{"formula": "Sc-Pd-Ga compound ScPd7Ga2", "sg": "I4/mmm, No. 139", "case": "(100) surface plane, 4.0 Å film", "xc": "vdW-DF", "work function φ [eV]": 4.37}
{"formula": "Mn2Co4Ga2C", "case": "(101) film, about 8 Å thick (on the ordered crystal's own axes), with Fe for the outermost Co", "xc": "r2SCAN", "remark": "doubtful", "work function φ [eV]": 4.50}
{"formula": "Ti-W compound TiW4", "sg": "I4/m, No. 87", "case": "(100) surface plane, 10.6 Å film", "xc": "mBEEF", "work function φ [eV]": 4.43}
{"formula": "iridium boride (Ir3B2)", "sg": "Fdd2, No. 43", "case": "(010) surface plane, 12.0 Å film", "xc": "BEEF-vdW", "work function φ [eV]": 5.38}
{"formula": "cesium bismuth fluoride (Cs2BiF6)", "sg": "Fm-3m, No. 225", "case": "(111) surface plane, 5.4 Å film", "xc": "HSE06", "work function φ [eV]": 5.71}
{"formula": "Au3Ag4", "case": "(001) film, about 12 Å thick, with Cd for the outermost Ag", "xc": "r2SCAN", "work function φ [eV]": 4.26}
{"formula": "vanadium sulfide (V3S4)", "sg": "C2/m, No. 12", "case": "(110) surface plane, 12.2 Å film", "xc": "LDA", "remark": "not the ground state", "work function φ [eV]": 5.06}
{"formula": "Mg-Ni-In compound Mg2Ni3In", "sg": "P6_3/mmc, No. 194", "case": "(10-10) surface plane, 8.8 Å film", "xc": "r2SCAN", "work function φ [eV]": 3.86}